First-principles data

Compound; System; Method; Remark; Energy of reaction with all species adsorbed separately [eV]
the reaction NH3* → NH2* + H* on Mo(110) precovered with 1.7 C6H6 per nm²; 1.75 nm² cell; rev-vdW-DF2; not checked against measurements; -1.02
the reaction RuF5* + B* → RuF4* + BF* on Ru(0001); -; optB88-vdW//rev-vdW-DF2; this method puts whole depositions too far uphill; -1.76